Simulation summary

1. bilayer of WSiGeN4 (N-Si-N-W-N-Ge-N from the bottom) on WSiGeN4 (N-Ge-N-W-N-Si-N from the bottom) sliding from AbBcBbA BcCaCcB to AbBcBbA CaAbAaC stacking, sites lettered from the bottom, anions in capitals: r2SCAN+rVV10 (remark: not checked against measurements) lattice constant (fixed at the lone layer's) 2.945 Å, magnitude of the electrostatic potential step across a lone WSiGeN4 layer on this lattice 0.501 V, change in the electrostatic potential step (vacuum above minus below) -315.2 mV, switchable 2D polarization (half the magnitude of the change in the vertical dipole per area) 1.395 pC/m, interlayer binding energy 27.40 meV/Å², sliding barrier 14.50 meV per unit cell
2. SiH<sub>2</sub>I* on Si-terminated NbSi<sub>2</sub>(10-12) precovered with 13.7 Si*/nm², 1.53 nm² cell: rev-vdW-DF2 (remark: the layer has a lower arrangement that the search missed) shortest bond from adsorbate Si to surface Si 2.35 Å, longest Si-H bond length within the adsorbate 1.50 Å, Si-I bond length within the adsorbate 2.49 Å
3. F-43m 3C-SiC with Cd impurities filling 3.12% of the Si sites (N_Cd = 1.5×10²¹ cm⁻³), periodic array of neutral dopants, at the undoped r2SCAN lattice, no spin-orbit coupling: LAK on r2SCAN geometries (remark: not checked against measurements; the valence band edge is ill-defined) shift on doping of the lowest level into which the valence band edge splits (majority spin) -0.361 eV, spectral weight of the lowest level into which the valence band edge splits (majority spin) 49 %, shift on doping of the second-lowest level into which the valence band edge splits (majority spin) 0.322 eV, spectral weight of the second-lowest level into which the valence band edge splits (majority spin) 46 %
4. HfO2/SiO2 on Si(110), Si dangling bond (backed by three Si, a centre of the Pb family) near the interface, 0.8 Å into the Si from interface 4, the lower (110) face of Si against SiO2, total charge 0, reaction: Si• + H2 → Si-H + H: r2SCAN+rVV10 (remark: one path at one site in one model; the released atom ends up bonded, not free; the same calculation in HSE06 missed its lab check) energy of the initial state relative to the neutral dangling bond alone and H2 in the gas 0.15 eV, energy of the transition state relative to the neutral dangling bond alone and H2 in the gas 0.69 eV, energy of the final state relative to the neutral dangling bond alone and H2 in the gas 0.13 eV
5. rutile SnO<sub>2</sub> (No. 136), Zn on the Sn site, charge 0, spin 1, about C2v symmetry, nucleus: Sn with 6 O at 2.05 to 2.08 Å, 4.8 Å from the atom with the most spin, mean of 4 alike: hybrid DFT (HSE06) (remark: a lower, rearranged state exists) net spin on the atom (in its Voronoi cell) 0.000 electrons
6. α-cristobalite SiO2(101) with 4.9 single silanols per nm², reaction O-Zr(NEtMe)2(OH)* + H2O → O-Zr(NEtMe)(OH)2* + HNEtMe (co-reactant's ligand exchange; following O-H* + Zr(NEtMe)4 → O-Zr(NEtMe)3* + HNEtMe and then O-Zr(NEtMe)3* + H2O → O-Zr(NEtMe)2(OH)* + HNEtMe; the grafted Zr is bonded to one O and one OH of the surface), 1.63 nm² cell: r2SCAN+rVV10 zero-point correction to the activation barrier (from the adsorbed state) -0.07 eV, zero-point correction to the transition-state energy (relative to the separated reactants) 0.04 eV, zero-point correction to the adsorption energy before reaction 0.11 eV, zero-point correction to the reaction energy (from the separated reactants to the separated products) 0.11 eV
7. amorphous In-Ga oxide (In:Ga = 1:1), O atom (bonded to 1 In and 2 Ga; 3.67 Å from the defect) at an O vacancy with one H 2.6 Å away (charge -1; as H on metal; the missing O was bonded to 2 In and 1 Ga; the metals nearest to the vacant site are Ga at 1.6 Å, In at 1.9 Å, In at 2.0 Å, Ga at 3.6 Å and In at 3.7 Å): DFT (r2SCAN) (remark: such values missed their lab check; a learned potential made the glass; metals trap two of the electrons, and in HSE06 such forms are almost never as stable as charge +1) quadrupole coupling C_Q of ¹⁷O 5.28 MHz, field-gradient asymmetry η 0.37
8. amorphous 5:1:6 indium-gallium-zinc oxide, O atom (bonded to 2 In, 1 Ga and 1 Zn; 3.85 Å from the defect) at an O vacancy holding one H (charge -1; as H on metal; the missing O was bonded to 4 In; nearest metals In at 1.5 Å, In at 2.1 Å, In at 2.2 Å, In at 2.5 Å and Zn at 3.7 Å): DFT (r2SCAN) (remark: not checked against measurements; a learned potential made the glass; it may ionize in a larger cell; metals trap two of the electrons, and in HSE06 such forms are almost never as stable as charge +1; without the cell's charged background, about 0.2 eV higher per unit of positive charge; with the core hole its sign may differ) initial-state O 1s binding-energy shift (relative to its element's mean in the defect-free film) 0.68 eV, initial-state O 1s binding-energy shift (relative to the same atom without the defect) 0.07 eV
9. Ti-N bond-breaking reaction in wet etching of an oxidized titanium nitride surface (modeled as the cluster Ti(OH)<sub>3</sub>-NHTi(OH)<sub>3</sub>) by aqueous NH<sub>3</sub>, 3 further explicit waters, etchant at 1 mol/L, a path on which the metal first binds the new group: ωB97M-V/SMD//B3LYP-D4 (remark: this method missed its lab check; no saddle was found, so a constrained structure stands in for it; includes the metal's uptake of water; the metal may hold too few waters; forms with a further bridge, which can be much lower, were left out) electronic energy of the second transition state relative to the separated reactants (Ti-N breaks) -91.8 kJ/mol
10. amorphous In-Ga mixed oxide with a molar In-to-Ga ratio of 1:5, O atom (neighbours Ga at 1.88 Å (which has 4 O), Ga at 1.91 Å (5 O), Ga at 2.07 Å (5 O)), defect-free, quenched sample 3, 1 eV broadening, energy scale calibrated to ZnO's measured peak: r2SCAN with half a core hole (remark: not checked against measurements; a learned potential made the glass) peak cross-section of the O K-edge absorption (1st of 3 peaks) 1.34 Mb, peak cross-section of the O K-edge absorption (2nd of 3 peaks) 1.01 Mb, peak cross-section of the O K-edge absorption (3rd of 3 peaks) 0.50 Mb
11. otherwise H-passivated Si(110) surface, reaction Ge2H6(g) → Ge2H5* + H* (dissociative adsorption) at two top atoms that face each other across a trough (bare Si and bare Si), 1.25 nm² cell: RPBE//r2SCAN+rVV10 (remark: not checked against measurements) adsorption energy before reaction (negative if bound) 0.24 eV, reaction energy (from the separated reactants to the product) -1.95 eV
12. gaseous AlO(OH), name: hydroxooxoaluminium: G0W0@ωB97X-D3(BJ)//ωB97X-D3(BJ) binding energy of occupied level 1 (counted from the highest, with levels of like energy grouped) 10.1 eV
13. amorphous 3:1:1 indium-gallium-zinc oxide, In atom (bonded to 5 O; to 6 O without the defect; 2.62 Å from the defect) at an O vacancy holding one H (charge +1; as H on metal; the missing O was bonded to 4 In; nearest metals In at 2.1 Å, In at 2.2 Å, In at 2.6 Å, In at 2.6 Å and In at 3.7 Å): LAK on r2SCAN geometries (remark: such values missed their lab check, which had only other elements; a learned potential made the glass) quadrupole coupling C_Q of ¹¹⁵In -197 MHz
14. Si3Ge (P-4m2) with Ga on 0.694% of the Si sites (2.5×10²⁰ cm⁻³), ordered alloy, periodic array of neutral dopants, site beside 2 Si and 2 Ge, at the undoped r2SCAN lattice, site symmetry mm2: DFT (r2SCAN) (remark: the same calculation in HSE06 missed its lab check; another form is close in energy, and other methods may prefer it) change from spin-orbit coupling in the optical effective mass (undoped host with as many holes in rigid bands) 11 %
15. reaction Ni(PF3)* → Ni* + PF3* on Ni-terminated δ-Ni2Si(100) (axes b < a < c) precovered with 15.3 Si per nm², 1.05 nm² cell: RPBE//rev-vdW-DF2 (remark: it binds differently on the clean surface; the clean surface's value is doubtful) energy of the transition state less that on the clean surface, both relative to the gas 0.40 eV
16. zinc-blende CdTe, Hf on the Cd site: DD-RSH-CAM highest stable charge 2 e, lowest stable charge 0.00 e
17. bare (100) face of TiN, surface Ti atom (bonded to 5 N, and to N of the adsorbate; 0.3 Å above the adsorbate-free surface's top heavy atom) beside the adsorbed product of the step SiH3* → SiH2* + H* (earlier: SiH3(NiPr2) dissociates at its bond to NiPr2), coverage 0.86 per nm²: r2SCAN ΔSCF on r2SCAN+rVV10 geometries (remark: its lab check passed, but had no case like this; its calibration, in a metal, may not carry over; the product may have lower forms) core-level Ti 2p3/2 binding energy (from the Fermi level, calibrated to one measured line) 455.32 eV
18. Nb-site Re in amorphous Ni<sub>60</sub>Nb<sub>40</sub>, mean over sites: RPBE on r2SCAN geometries (remark: not checked against measurements; a learned potential made the glass; only 2 sites gave a value) substitution energy (against bulk Re and bulk Nb) 0.45 eV
19. amorphous GeSe<sub>2</sub> network, reaction Se-Se + CH3OH → Se-OCH3 + H-Se of one molecule with one Se-Se bond, at one 2.35 Å bond picked as typical, with the attacked Se bonded to 1 Se and 1 Ge, and the leaving Se to 1 Se and 1 Ge at an angle of 97° to the bond: r2SCAN+rVV10 (remark: a learned potential made the glass; includes a lasting rearrangement of the glass) zero-point correction to the energy of the molecule beside the bond before it reacts (relative to the free gas and the empty glass) 0.03 eV, zero-point correction to the transition-state energy (relative to the free gas and the empty glass) -0.09 eV, zero-point correction to the reaction energy (from the free gas and the empty glass) -0.07 eV
20. HfO2/SiO2 on Si0.5Ge0.5(001) strained to Si, O atom (bonded to 2 Si at 1.65 to 1.66 Å with an angle of 160°; 2.8 Å from the defect's centre; 2.4 Å into the amorphous SiO2 from the Si0.5Ge0.5/SiO2 interface at the channel's upper face) at a Si dangling bond (backed by one Ge, one O and one Si) with added OH (charge 0; 0.2 Å into the amorphous SiO2 from the Si0.5Ge0.5/SiO2 interface at the channel's upper face) in a stack: HSE06 ΔSCF (remark: atoms' shifts narrowly missed their lab check; one small model of the interface; the alloy is an ordered stand-in) core-level O 1s binding-energy shift (relative to the same atom without the defect) 0.19 eV
21. InAs (No. 216), under a constant hydrostatic pressure of 8 GPa, in shear on (111) along [11-2], other stresses relaxed, stress and strain counted from the hydrostatic state: RPBE (remark: not checked against measurements) ideal shear strength (first peak of the true stress) 2.11 GPa, engineering shear strain at the peak stress 24.5 %
22. amorphous 4:1:1 indium-gallium-zinc oxide, O atom (bonded to 2 In and 1 Ga; 3.02 Å from the defect) at an O vacancy holding two H (charge 0; as two H on metals; the missing O was bonded to 3 In and 1 Zn; nearest metals In at 2.2 Å, Zn at 2.2 Å, In at 2.3 Å, In at 2.5 Å and Ga at 3.2 Å): HSE06 on r2SCAN geometries (remark: such values missed their lab check; a learned potential made the glass) quadrupole coupling C_Q of ¹⁷O 4.65 MHz
23. CCN/Pt(111): r2SCAN+rVV10//rev-vdW-DF2 (remark: the same calculation in rev-vdW-DF2 missed its lab check) formation energy (against CH4(g), NH3(g) and H2(g)) 4.17 eV
24. amorphous 1:1:4 indium-gallium-zinc oxide, Zn atom (bonded to 4 O at 1.93 to 2.05 Å), defect-free, quenched sample 5: HSE06 on r2SCAN geometries (remark: such values missed their lab check; a learned potential made the glass) quadrupole coupling C_Q of ⁶⁷Zn 25.9 MHz